Simulation summary

At the PBEsol + a Boltzmann size-effect model level, intermetallic NbRh (space group Pmma, No. 51) ((001) top surface, current along [010], single crystal with fully diffuse surfaces) (remark: not checked against measurements; its bulk resistivity comes from a calculation that missed its lab check; the lattice has imaginary phonons at 295 K in one or more functionals) shows a ρ_film (5 nm, 295 K) of 37.0 micro-ohm cm, a ρ_film (10 nm, 295 K) of 34.3 micro-ohm cm and a ρ_film (20 nm, 295 K) of 32.7 micro-ohm cm.

At the HSE06 level, Al on Zr's site in a stack of monoclinic ZrO2(010) between TiN(001) electrodes with 5.5 more O per nm² (8.4 Å from the electrode's outer plane at interface 1, in the monoclinic ZrO2, at a site bonded to 7 O, 9.2×10¹³ per cm²) (remark: one site in one model) shows a charge state of the defect when the electrode sets the Fermi level of -1 e, a ΔN_Bader of the electrode due to the defect (positive for electrons gained) of -0.39, a shortest bond distance from the Al atom, to a neighboring O of 1.88 Å and a Bader charge of the Al atom of 2.59 e.

At the LAK on r2SCAN geometries level, an In atom (bonded to 5 O and 1 H; to 6 O without the defect; 2.06 Å from the defect) (the higher in coupling of 2 such) at an O vacancy holding two H (charge 0; as two H on metals; the missing O was bonded to 3 In and 1 Ga; nearest metals Ga at 1.7 Å, In at 2.1 Å, In at 2.3 Å, In at 2.6 Å and Zn at 3.4 Å) in amorphous form of InGaZnO4 (remark: such values missed their lab check, which had only other elements; a learned potential made the glass; the sign means little, as η is near 1) shows a C_Q(¹¹⁵In) of 107 MHz.

At the PBEsol + Landauer transport level, Ti substituting for Si at the asymmetric 82° grain boundary (-1 3 -2)/(-1 0 1) in C54 TiSi2 (lowest arrangement found, 9.93 antisite atoms per nm², with a the shortest axis and c the longest) (remark: the same calculation in r2SCAN missed its lab check on pure metals' clean boundaries; includes any change in the boundary's own structure; a lower structure may exist; may depend on the cell's size) shows a ΔRA relative to the clean boundary of 1.34 fΩ m².

At the RPBE//r2SCAN+rVV10 level, the reaction BuSH → C4H9* + S* + H* (in which further bonds part too; BuSH = butanethiol) on bare W(110) (1.13 nm² cell) (remark: r2SCAN+rVV10 missed its lab check on barriers; a lower path may exist) shows a ΔE‡ (from the adsorbed state) of 1.07 eV and an E_TS − E(separated reactants) of 0.31 eV.

At the r2SCAN on r2SCAN+rVV10 geometries level, a C atom (bonded to 3 H and Si; one of 2 alike) of intact adsorbed SiMe2(NMe2)2 on TiN(100) (clean surface) (coverage 0.86 per nm²) shows a ground-state q_Bader(C) of -0.75 e.

At the scalar-relativistic LDA level, the Cl + Ag system (two neutral atoms in free space) (lowest electronic state found, head-on collision, by centre-of-mass energy) (remark: not checked against measurements) shows a distance of closest approach r_0 at E = 1000 eV of 0.565 Å and a distance of closest approach r_0 at E = 3000 eV of 0.3855 Å.

At the PBEsol ΔSCF on r2SCAN geometries level, an aluminum–vacancy defect pair (Al_{Ge}–V_{O}) in rutile GeO2 (charge -1, atom: Ge with 5 O at 1.91 to 1.95 Å, 1.7 Å from the defect) (remark: such values missed their lab check) shows a Ge 2p BE shift vs. pristine crystal of -0.99 eV.